Task: estimate the r2SCAN+rVV10 result for SnTe10Zr (space group Amm2).
Answer: calculated band gap Eg 0.00 eV

Task: estimate the PBEsol result for Mn3SiTa2 (space group P63/mmc).
Answer: formation energy per atom -0.50 eV atom⁻¹

Task: estimate the PET-OMat-S (machine-learned potential) result for Va_Cu^× in BCuIr (space group Fdd2) (24 atoms per supercell, pure elements as reference).
Answer: formation enthalpy 0.81 eV

Q: What does r2SCAN+D3(BJ) give for a two-dimensional (2D) nanosheet of GaTe (space group R-3m) (3L)?
A: The energy of cleavage is 0.26 J m-2.

Task: estimate the r2SCAN+D3(BJ)-ATM result for a neutral As vacancy (site 2 of 2) in Ga5As2Sb3 (space group Cm) (30-atom cell, from the pure elements) (remark: doubtful).
Answer: formation enthalpy 3.34 eV

Q: What does rev-vdW-DF2 give for Cl3K (space group P-1)?
A: The calculated maximum bandgap in the neighbourhood of the Fermi energy is 2.362 eV and the calculated energy gap between occupied and unoccupied states is 2.362 eV.

Q: What does HSEsol give for BiO4P (100) (space group Cmcm) (t_film = 7.0 Å)?
A: The E_vac − E_VBM is 7.15 eV.

Q: What does r2SCAN give for Rh2Ni2Cu3 (space group C2/m)?
A: The cell volume per atom is 12.1 Å3/atom.